First-principles data

We ran LAK on r2SCAN geometries on an O atom (bonded to 2 Ga and 1 Zn; 2.77 Å from the defect) at an O vacancy holding one H (charge +1; as H on metal; the missing O was bonded to 3 In and 1 Zn; nearest metals Zn at 2.0 Å, In at 2.0 Å, In at 2.7 Å, In at 3.1 Å and Ga at 3.3 Å) in amorphous phase of InGaZnO$_4$ (3 K/ps quench) (remark: such values missed their lab check; a learned potential made the glass) and found that its ¹⁷O QCC (C_Q) is 2.52 MHz.
When the reaction [C5H9O2]* + Hf(NMe2)4 → NMe2* + [C5H9O2]Hf(NMe2)3 (Hf(NMe2)4 = tetrakis(dimethylamido)hafnium) at a full inhibitor layer of pivalic acid (bound by tBuCOOH + OH* → C5H9O2* + H2O; 2.8 per nm²), less one molecule per cell, on amorphous SiO$_2$ with 4.1 OH/nm² (cell footprint 1.45 nm², gas pressure set to 10 Pa) is calculated with transition-state theory on optB88-vdW//r2SCAN+rVV10 (remark: not checked against measurements; an unconfirmed saddle; one patch of a glass that a learned potential made; the slab has a lower form; with estimated vibrations), the decadic logarithm of the rate coefficient in s⁻¹ for reaction out of the adsorbed state at 250 °C is -3.7.